diamond cubic Si (space group Fd-3m), Au on Si's site next to Ge on Si's site, charge +1, spin 1, about Cs symmetry, nucleus: Si with 3 Si at 2.34 to 2.36 Å and 1 Au at 2.43 Å, 2.43 Å from the atom with the most spin / DD-PBE0 on HSE06 geometries (remark: the ground state is unsure) / integrated spin magnetization in the atom's Voronoi volume: 0.249 electrons
beta-gallium sesquioxide (space group C2/m), Ga-site Cd (CdGa), charge 0, spin 1/2, on the Ga site with 6 O at a mean 2.00 Å, about C1 symmetry, nucleus: Cd with 6 O at 2.11 to 2.26 Å, part of the defect, 2.17 Å from the atom with the most spin / HSE06 hybrid DFT / integrated spin magnetization in the atom's Voronoi volume: 0.102 electrons / spin-up minus spin-down s occupation in the atom's PAW sphere: -0.018 electrons / p-orbital spin population in the atom's PAW sphere: -0.013 electrons / N_d↑ − N_d↓ in the atom's PAW sphere: 0.128 electrons
theta-aluminum(III) oxide, Al-site Ga adjacent to a vacant O site (GaAl–VO), charge -1, spin 1/2, on the Al site with 4 O at a mean 1.77 Å and the O site with 3 Al at a mean 1.79 Å, about C1 symmetry, nucleus: Al with 5 O at 1.89 to 2.05 Å, with the most spin / r²SCAN on HSE06 geometries / integrated spin magnetization in the atom's Voronoi volume: 0.286 electrons
beta-trisilicon tetranitride (space group P6_3/m), Si antisite on the N site adjacent to a Si antisite on the N site (SiN–SiN), charge -1, spin 1/2, on the N site with 3 Si at a mean 1.73 Å and the N site with 3 Si at a mean 1.73 Å, about C1 symmetry, nucleus: Si with 4 N at 1.73 to 1.74 Å, 5.29 Å from the atom with the most spin / HSE06 hybrid DFT (remark: this charge is never the stable one) / integrated spin magnetization in the atom's Voronoi volume: 0.011 electrons / spin-up minus spin-down s occupation in the atom's PAW sphere: 0.003 electrons / p-orbital spin population in the atom's PAW sphere: 0.004 electrons / N_d↑ − N_d↓ in the atom's PAW sphere: 0.001 electrons
ferroelectric orthorhombic hafnium(IV) oxide, O-site C adjacent to Hf-site Zr (CO–ZrHf), charge +1, spin 1/2, on the O site with 4 Hf at a mean 2.18 Å, about C1 symmetry, nucleus: Hf with 6 O at 2.02 to 2.35 Å and 1 C at 2.52 Å, 2.52 Å from the atom with the most spin / r²SCAN on HSE06 geometries (remark: the electron may be partly the host's own) / integrated spin magnetization in the atom's Voronoi volume: 0.037 electrons
cubic boron nitride, B-site Si adjacent to a vacant N site (SiB–VN), charge -1, spin 1/2, about C1 symmetry, nucleus: Si with 3 N at 1.89 to 1.97 Å and 3 B at 2.00 to 2.14 Å, part of the defect, 2.14 Å from the atom with the most spin / r²SCAN on HSE06 geometries / integrated spin magnetization in the atom's Voronoi volume: 0.184 electrons
zinc-blende gallium monoarsenide (space group F-43m), Ga antisite on the As site adjacent to a Ga antisite on the As site (GaAs–GaAs), charge -1, spin 1/2, about C1 symmetry, nucleus: Ga with 4 Ga at 2.37 to 2.53 Å, part of the defect, 3.59 Å from the atom with the most spin / DD-PBE0 on HSE06 geometries (remark: sensitive to the k-mesh) / integrated spin magnetization in the atom's Voronoi volume: 0.012 electrons
quartz (silicon(IV) oxide) (space group P3_221), Si-site Tc (TcSi), charge -1, spin 2, about C2 symmetry, nucleus: Si with 4 O at 1.57 to 1.63 Å, 3.29 Å from the atom with the most spin, mean of 2 alike / PBEsol on HSE06 geometries / integrated spin magnetization in the atom's Voronoi volume: 0.018 electrons